First-principles data

Crystal, Case, Method, Remark, Harmonic wavenumber [cm-1]
α-cristobalite SiO2(101) with 4.9 single silanols per nm², "band of the antisymmetric Si-O stretch of O bonded to two Si (one mode per cell) at the reacting site after the step O-SiMe3* + SiH2Cl2 → O-SiH2Cl* + SiMe3Cl (earlier: SiMe3(NMe2) binds at O-H and loses NMe2 as HNMe2), 1.6 nm² cell", rev-vdW-DF2, such values missed their lab check in r2SCAN+rVV10; the product may have lower forms, 1125